Computed values

Calculations on Ti-decorated Σ5 (310)[001] symmetric tilt GB in face-centred cubic Ir (1.07 at/nm² of solute) with RPBE (remark: the same calculation in r2SCAN missed its lab check) yield a most negative segregation energy among the sites, from the most stable site in bulk Ir (negative = attractive) of -0.21 eV.